DFT results

Al0.47Sc0.29Ta0.24O1.74 glass
functional: HSE06 hybrid DFT
remark: a learned potential made the glass
computed band gap Eg including band-tail states: 5.09 eV